Calculated properties

TiN(100) (bare) versus OH-terminated a-Al2O3 at 7.2 per nm², initial uptake of Mo(C6H6)2 with no inhibitor, P_prec = 10 Pa by transition-state theory on r2SCAN+rVV10 (no better than guessing on published processes) (remark: this method missed its lab check on sticking probabilities; first steps on ideal surfaces, not a film's selectivity; one patch of a glass that a learned potential made; the slab has a lower form; this approach missed its lab check on selectivity; uptake on Al2O3 is rough) -> log10 of the uptake rate on TiN(100) over that on Al2O3 at 150 °C 7.3, log10 of the uptake rate on TiN(100) over that on Al2O3 at 250 °C 5.8, log10 of the uptake rate on TiN(100) over that on Al2O3 at 350 °C 4.7